Compound  Space group  System  Method  Remark  Result  lab value
As2PtRb2 (130)  Cmcm, #63  -  r2SCAN+rVV10  may be polar  surface energy 0.46 J/m2  -
Nb2Te  P4/nmm, #129  -  vdW-DF3-opt2  -  energy of formation -0.28 eV/atom  -
Cs2SbBr5  Pnma  -  r2SCAN+rVV10  -  energy of formation -1.43 eV/atom  Cs2SbBr5 (phase not stated): formation enthalpy -264.5 kcal/mol (298 K)
CaPdP2O7  Imma  -  AMSET without the carriers' screening of phonons (r2SCAN's bands fitted to HSE06's, with spin-orbit coupling)  -  mobility of electrons at 600 K by AMSET 0.0 cm²/(V s); peak power factor with electrons at 600 K by AMSET 0.3 μW/(cm K²); Seebeck coefficient with 10¹⁹ electrons per cm³ at 600 K by AMSET -522 μV/K; peak figure of merit with electrons at 600 K for an assumed lattice 0.02; mobility of electrons at 600 K by AMSET along the second-best axis 0.0 cm²/(V s); rate at which polar phonons scatter electrons in the pure crystal at 600 K 1454.3 per ps  -
Bi3Sc4  I-43d, #220  -  r2SCAN+rVV10, quasi-harmonic to first order  -  thermal pressure coefficient at 300 K by r2SCAN 2.88 MPa/K; mean Grüneisen parameter at 300 K by r2SCAN with dispersion forces 1.78; mean linear thermal expansion at 300 K by r2SCAN with dispersion forces 14.2 10⁻⁶/K  -
Cd2CuInS4  I-42m, #121  -  r2SCAN  -  density 4.75 g/cm³; energy above competing phases 11 meV/atom; cohesive energy 3.25 eV/atom  -
Al4As4CdS  R3m, #160  temperature: 300  Boltzmann equation in PET-MAD, on a structure that the potential relaxed and DFT didn't  -  share of the lattice thermal conductivity that is tunnelling between modes at 300 K by the Boltzmann equation in a learned potential 1.00 %; share of the heat-carrying phonons' scattering that is by four-phonon collisions at 300 K by the Boltzmann equation in a learned potential 14.0 %; free path beyond which half of the heat is carried at 300 K by the Boltzmann equation in a learned potential 98.0 nm; lattice thermal conductivity along a at 300 K by the Boltzmann equation in a learned potential 26.45 W/(m K); lattice thermal conductivity along b at 300 K by the Boltzmann equation in a learned potential 26.45 W/(m K); lattice thermal conductivity along c at 300 K by the Boltzmann equation in a learned potential 8.81 W/(m K)  -
BaAs8  P-1  -  G₀W₀@r2SCAN  -  electrons' onset of fast impact ionisation by G0W0 3.99 eV; theoretical band gap by G0W0, as the ionisation rates use it 1.06 eV; holes' onset of fast impact ionisation by G0W0 3.6 eV; lifetime of electrons 15 eV above the conduction bottom by G0W0 0.46 fs  -
O3SnZr  R3m, #160  temperature: 900, bands: hse06, carriers: holes, doping: 19  r2SCAN's bands fitted to HSE06's (with spin-orbit coupling)  -  band gap of the bands used, in HSE06 with spin-orbit coupling 3.74 eV  -
magnesium metaborate (MgB2O4)  Pbcn, #60  -  HSE06  -  theoretical least direct gap 7.40 eV  -
IrSeSn  P21/c, #14  -  r2SCAN  -  lattice thermal conductivity in its best direction at 300 K by the Boltzmann equation in r2SCAN 14.19 W/(m K)  -
strontium metasilicate (SrSiO3)  Pm-3m, #221  -  r2SCAN  -  energy of formation -2.99 eV/atom  SrSiO3 (C2/c): formation enthalpy -371.2 kcal/mol (single crystal, 298 K)
InSe3Y  Cmc21, #36  -  HSE06+D3  -  energy of formation -1.38 eV/atom  -
In5Se8  F-43m  -  r2SCAN+rVV10  -  mean ε2 of the transitions between bands from 800 to 2500 nm 2.7; mean absorption of a small sphere in water from 700 to 1350 nm 4.2 μm² per μm³; mean absorption of a small sphere in water from 400 to 700 nm 3.8 μm² per μm³  -
A15 IrV3 (211)  Pm-3n, #223  -  r2SCAN  -  surface energy 3.41 J/m2  -
LaO20Zr9  P1, #1  -  derived from Berry phases for the Born charges (r2SCAN)  -  largest principal Born charge of Zr 6.45 e  -
BiKO2  C2/c, #15  temperature: 300, grain: 20, mass of: K, mass: 133.0  Boltzmann equation in r2SCAN, with K's mass set to 133  -  mean lattice thermal conductivity in grains of 20 nm at 300 K by the Boltzmann equation in r2SCAN, with one element's mass changed 1.22 W/(m K)  -
AlPd2Tm6  Immm, #71  -  r2SCAN, for the best-conducting or the mean polarisation  above a zero of ε1 at 3.60 eV that is too damped to count  energy of the lowest plasmon for the best-conducting or the mean polarisation 13.09 eV  -
CdNaS3Sb  C2/c, #15  -  r2SCAN+rVV10  -  volume 22.8 Å³/atom  -
O5PSnV  P-1, #2  -  Boltzmann equation in r2SCAN+U  without scattering by spins  ratio of the lattice thermal conductivity in r2SCAN+U at 300 K in the best direction to that in the worst 1.32; lattice thermal conductivity in r2SCAN+U at 300 K in the worst direction 2.10 W/(m K); mean lattice thermal conductivity at 300 K by the Boltzmann equation in r2SCAN+U 2.51 W/(m K)  -
Ga2Te2Se  Cc  -  r2SCAN+rVV10  -  energy of formation -0.48 eV/atom  -
monoclinic yttrium niobate  -  -  r2SCAN  -  density 5.53 g/cm³; energy above competing phases -113 meV/atom; cohesive energy 7.12 eV/atom  density 5.57 g/cm³ (β-fergusonite, calculated from cell)
SbSiTe3  R-3, #148  -  PBEsol  -  rise of the highest Raman-active line for 1% of linear compression 1.11 cm⁻¹  -
Ga3AlO6  R-3  -  r2SCAN  -  bulk modulus 240 GPa  -